DFT results

crystal; system; functional; remark; Zn 1s binding energy shift without final-state effects, relative to the Zn average in the defect-free film [eV]; ΔE_B(Zn 1s, initial state) with respect to the same site in the defect-free cell [eV]
a-GaZnO (Ga:Zn = 1:5); "Zn atom (neighbours O at 1.96, 1.97, 1.99 and 2.03 Å; nearest metal Zn at 2.63 Å; 2.59 Å from the defect) at interstitial H (charge +1; as a hydroxyl; nearest metals Zn at 2.4 Å, Zn at 2.6 Å, Zn at 2.6 Å, Zn at 2.6 Å and Zn at 2.7 Å)"; r2SCAN; "not checked against measurements; a learned potential made the glass; without the cell's charged background, about 0.2 eV higher per unit of positive charge; with the core hole its sign may differ"; -0.10; 0.39